PtCu5 (space group C2/m)
functional: r2SCAN
states at Fermi level with spin-orbit coupling: 0.31 per eV per atom
cohesive energy with spin-orbit coupling: 4.20 eV/atom